{"compound": "K₄RhO₅", "space_group": "I4, No. 79", "system": "neutral Cu interstitial (Cuᵢ), 30-site supercell, all Δμ = 0 relative to the elemental phases", "method": "MACE-MPA-0+D3(BJ) (machine-learned potential)", "E_form [eV]": 0.3}